Simulation summary

DD-RSH-CAM run on zinc-blende ZnS [F-43m], Cl on S's site finished: minimum Cl–Zn interatomic distance in charge state +1 = 2.50 Å, Cl dopant offset from the lattice site at q = +1 = 0.01 Å, minimum Cl–Zn interatomic distance in charge state -1 = 2.31 Å, Cl dopant offset from the lattice site at q = -1 = 0.88 Å